Computed values

r2SCAN predicts that amorphous Co55Fe21Zr14B10 (remark: a learned potential made the glass; this method failed its lab check) has a vibrational thermal conductivity κ_vib (300 K) of 0.80 W/m·K.